Calculated properties

When L12 Pd$_3$Au (ε$_{biax}$ = +1% in the (110) plane) is calculated with DFT (r2SCAN), the lowest zone-center optical phonon frequency (negative if imaginary) is 115.8 cm⁻¹.
When ordered Ga$_{0.5}$Al$_{0.5}$N (space group P3m1, trigonal) is calculated with PBE+D3, the lowest zone-center optical phonon frequency (negative if imaginary) is 199.4 cm⁻¹.
We ran PET-OMat-S (machine-learned potential) on YPtGa (space group P-62m, hexagonal) and found that its lowest zone-center optical phonon frequency (negative if imaginary) is 73.79 cm⁻¹.
We ran DFT (PBEsol) on ordered Ca$_{0.5}$Sr$_{0.5}$TiO$_3$ (space group P4/mmm, tetragonal) and found that its lowest zone-center optical phonon frequency (negative if imaginary) is -132.2 cm⁻¹.